Task: estimate the PBEsol result for a (100) slab of ordered Mg0.5Zn0.5O (Cmmm, #65) (7.8 Å film).
Answer: E_vac − E_F 5.99 eV

Q: What does PBEsol give for a (100) slab of Mo3W2Nb (C2/m, #12) (19.0 Å film)?
A: The E_vac − E_F is 4.19 eV.

Task: estimate the PBE+D3(BJ) result for a two-dimensional crystal of CuSnO2 (P4mm, #99) (1 layer).
Answer: E_vac − E_F 5.09 eV

Task: estimate the PBEsol result for a (0001) thin film of Cu (copper) (about 10 Å thick, with Co for the outermost Cu).
Answer: E_vac − E_F 5.29 eV

Q: What does PBE give for a (010) slab of ordered TaAs0.5P0.5 (Imm2, #44) (6.8 Å film)?
A: The E_vac − E_F is 4.72 eV.

Q: What does PBE give for a (11-20) slab of WC-type niobium(III) nitride (4.4 Å film)?
A: The E_vac − E_F is 3.81 eV.
In experiments on NbN (phase not stated), the work function is 3.92 eV.

Q: What does r2SCAN+rVV10 give for a two-dimensional crystal of SnHfS2Se2 (Pm, #6) (1 layer) (remark: doubtful)?
A: The E_vac − E_F is 6.12 eV.

Task: estimate the LDA result for a (001) slab of arsenopyrite-type RuSbTe (9.1 Å film).
Answer: E_vac − E_F 4.86 eV